CuMg14CoO16 [No. 47] by r²SCAN+U → Cu 3d PDOS per atom integrated over occupied states 9.3, occupied Cu 3d band centre relative to the VBM -2.59 eV, Co 3d PDOS per atom integrated over occupied states 7.2, occupied Co 3d band centre relative to the VBM -3.65 eV, O 2p PDOS per atom integrated over occupied states 5.5, occupied O 2p band centre relative to the VBM -3.76 eV